Simulation summary

| formula | space group | functional | result |
|---|---|---|---|
| Sr3Ca3CoCu2Al3 | Cm, no. 8 | DFT (r2SCAN) | mean distance from Cu to its 3 nearest neighbours 2.505 Å; mean distance from Co to its 3 nearest neighbours 2.379 Å |
| Ba4CuAg7 | Fmm2, no. 42 | DFT (r2SCAN) | mean distance from Cu to its 3 nearest neighbours 2.648 Å |